r2SCAN predicts that Mn6Si5 [Ibam] has a D_calc of 5.76 g/cm3, a decomposition energy (negative if stable) of 8 meV/atom, an atomisation energy per atom of 4.22 eV/atom and an electronic DOS g(EF) of 0.31 per eV per atom.
r2SCAN predicts that orthorhombic H4InK [No. 62] has a D_calc of 2.59 g/cm3, a decomposition energy (negative if stable) of 32 meV/atom and an atomisation energy per atom of 2.22 eV/atom.
r2SCAN+rVV10 gives triclinic H3K4N7O21 [No. 1] a D_calc of 2.12 g/cm3, a decomposition energy (negative if stable) of 25 meV/atom and an atomisation energy per atom of 3.80 eV/atom.
r2SCAN gives tetragonal N19Nb18 [No. 115] a D_calc of 8.08 g/cm3, a decomposition energy (negative if stable) of 33 meV/atom, an atomisation energy per atom of 6.88 eV/atom and an electronic DOS g(EF) of 0.16 per eV per atom.
r2SCAN predicts that orthorhombic FeLi3N2 [No. 72] has a D_calc of 3.16 g/cm3, a decomposition energy (negative if stable) of -75 meV/atom and an atomisation energy per atom of 3.73 eV/atom.
r2SCAN gives trigonal CuS2Sc [No. 156] a D_calc of 3.96 g/cm3, a decomposition energy (negative if stable) of -30 meV/atom and an atomisation energy per atom of 4.94 eV/atom.
r2SCAN+rVV10 gives CsInSbTe [P-1] a D_calc of 5.02 g/cm3 and an atomisation energy per atom of 2.86 eV/atom.
r2SCAN+rVV10 gives orthorhombic Ca3Nb2S7 [No. 36] a D_calc of 3.37 g/cm3, a decomposition energy (negative if stable) of 154 meV/atom and an atomisation energy per atom of 5.18 eV/atom.
r2SCAN+U+rVV10 predicts that CuSiO3 [P2/m] has a D_calc of 3.90 g/cm3 and a decomposition energy (negative if stable) of 54 meV/atom.
vdW-DF-cx predicts that monoclinic CsGaP4Si3 [No. 11] has a D_calc of 2.98 g/cm3 and a decomposition energy (negative if stable) of 4 meV/atom.
r2SCAN predicts that Zr4TaN5 [I4/mmm] has a D_calc of 8.71 g/cm3, a decomposition energy (negative if stable) of 98 meV/atom, an atomisation energy per atom of 7.20 eV/atom and an electronic DOS g(EF) of 0.32 per eV per atom.
r2SCAN predicts that monoclinic B37N35 [No. 6] has a D_calc of 2.19 g/cm3, a decomposition energy (negative if stable) of 62 meV/atom and an atomisation energy per atom of 6.79 eV/atom.
r2SCAN predicts that monoclinic Nb4O21SnTa4 [No. 13] has a D_calc of 6.97 g/cm3, a decomposition energy (negative if stable) of 2 meV/atom and an atomisation energy per atom of 6.91 eV/atom.
r2SCAN predicts that phenacite (Be2O4Si) has a D_calc of 2.96 g/cm3, a decomposition energy (negative if stable) of -17 meV/atom and an atomisation energy per atom of 6.36 eV/atom. In experiments on Be2O4Si (R-3), the density is 2.96 g/cm³ (phenacite, from X-ray cell).
r2SCAN gives rhombohedral BaF6Ta [No. 148] a D_calc of 6.06 g/cm3, a decomposition energy (negative if stable) of 123 meV/atom and an atomisation energy per atom of 5.57 eV/atom.
r2SCAN+rVV10 gives AgZnAlTe3 [Cm] a D_calc of 5.46 g/cm3, a decomposition energy (negative if stable) of 17 meV/atom and an atomisation energy per atom of 3.11 eV/atom.
r2SCAN predicts that defect chalcopyrite CdGa2S4 has a D_calc of 3.95 g/cm3, a decomposition energy (negative if stable) of -30 meV/atom and an atomisation energy per atom of 3.48 eV/atom. As measured, it has a density of 3.97 g/cm³ (tetragonal chalcopyrite type, directly measured).
r2SCAN+rVV10 gives trigonal O8PbSn3 [No. 164] a D_calc of 7.11 g/cm3, a decomposition energy (negative if stable) of 232 meV/atom and an atomisation energy per atom of 4.52 eV/atom.
r2SCAN+rVV10 gives monoclinic Ge2O7Rb2Si [No. 4] a D_calc of 4.01 g/cm3, a decomposition energy (negative if stable) of 42 meV/atom and an atomisation energy per atom of 5.11 eV/atom.
r2SCAN predicts that tetragonal B2BeRu5W2 [No. 127] has a D_calc of 12.70 g/cm3, a decomposition energy (negative if stable) of -63 meV/atom, an atomisation energy per atom of 6.68 eV/atom and an electronic DOS g(EF) of 0.32 per eV per atom.
r2SCAN+D4 gives orthorhombic BiCu2S4Sb [No. 31] a D_calc of 5.78 g/cm3.
r2SCAN gives rhombohedral Ag8Ba2Cd6Pt3 [No. 166] a D_calc of 9.88 g/cm3, a decomposition energy (negative if stable) of 47 meV/atom, an atomisation energy per atom of 2.94 eV/atom and an electronic DOS g(EF) of 0.31 per eV per atom.
r2SCAN+rVV10 predicts that WMoS4 [P-6m2] has a D_calc of 6.24 g/cm3, a decomposition energy (negative if stable) of 0 meV/atom and an atomisation energy per atom of 5.38 eV/atom.
r2SCAN predicts that rhombohedral AsHf2PdRhSn [No. 160] has a D_calc of 10.64 g/cm3, a decomposition energy (negative if stable) of 29 meV/atom and an atomisation energy per atom of 5.63 eV/atom.